First-principles data

Crystal  Method  Remark  Result
isolated Mo adatom on the clean, Ti-terminated TiN(111) surface  rev-vdW-DF2  the program warned about an electronic state  nearest Ti neighbor distance in the transition-state geometry of the most favorable hop 2.40 Å; z_TS − z_top(clean) for the lowest-barrier hop 1.84 Å; Bader partial charge at the lowest-barrier hop's transition state -0.79 e; absolute Hirshfeld spin moment of the adatom at the saddle point of the easiest hop 0.26 Bohr magnetons
a single C adatom on Ti(0001)  DFT (PBEsol)  the adatom is metastable, as it's lower once it enters or rearranges the surface; the program warned about an electronic state  adatom–Ti bond length (shortest) at the most stable site 1.96 Å; adatom z coordinate at its ground-state site, with the clean surface's topmost atom at z = 0 0.32 Å; absolute Hirshfeld spin moment of the adatom at its most stable site 0.00 Bohr magnetons